Calculated properties

formula, case, functional, remark, result
the reaction SiCl3OH* → SiCl2OH* + Cl* on Mo/Si-terminated tetragonal MoSi2(110), -, optB88-vdW//rev-vdW-DF2, not checked against measurements, ΔE_rxn (species adsorbed separately) -0.41 eV
the reaction CO* → C* + O* on Al/Ru-terminated RuAl(110), -, RPBE//rev-vdW-DF2, not checked against measurements, ΔE_rxn (species adsorbed separately) 0.45 eV
reaction Cu(dmap)2* → Cu(CH3N(CH3)CH2C(CH3)O)(dmap)* + H* on Al/Cu-terminated η2-CuAl(001) (axes b < c < a), dmap: 1-dimethylamino-2-propoxide, RPBE//rev-vdW-DF2, this method puts whole depositions too far uphill, ΔE_rxn (species adsorbed separately) 0.85 eV
reaction HN(CH3)2* → N(CH3)2* + H* on Al-terminated γ-TiAl(110) precovered with 17.5 Al per nm², 1.37 nm² cell, r²SCAN+rVV10//rev-vdW-DF2, not checked against measurements; the slab's lower magnetic state isn't used, ΔE_rxn (species adsorbed separately) -0.41 eV
"Ge(111)-2×2 with adatoms, otherwise clean", "reaction F* + H* → HF(g) (recombinative desorption) at an adatom and the nearest rest atom (Ge-F and Sn-H), 1.66 nm² cell", rev-vdW-DF2//r²SCAN+rVV10, not checked against measurements, "reaction energy with products at infinite separation 0.46 eV; reaction energy, final state = products on the surface before desorption 0.26 eV; desorption energy of the gaseous product 0.20 eV"
"Ge(110), with one H on each top Ge atom", "etch step (*Ge)(*GeH)2Ge• + PF5(g) → (*Ge)(*GeH)2GeF + PF4(g) (the dangling bond taking F from PF5), 1.36 nm² cell", HSE06-D3(BJ)//r²SCAN+rVV10 with a ωB97M-V cluster correction, not checked against measurements, "reaction energy ΔE_r (free reactants → free products) 0.78 eV; reaction energy ΔE_r (free reactants to adsorbed products, desorption excluded) 0.40 eV; desorption energy of the gas-phase product 0.38 eV"
clean Ge(001) 2×1, "reaction GeH4(g) → GeH3* + H* (dissociative adsorption; GeH3 goes to the B atom and H to the Ge atom) at the two atoms of one dimer (bare Ge and bare B), 2.56 nm² cell", RPBE//r²SCAN+rVV10, not checked against measurements; one fragment hasn't reached its own site; other bonds change too, "reaction energy ΔE, separated reactants → product -0.63 eV"
"SiH2N(CH3)2(a) → N(CH3)2(a) + SiH2(a), CoSi2(110), Co/Si termination", -, rev-vdW-DF2, not checked against measurements, ΔE_rxn (species adsorbed separately) -0.25 eV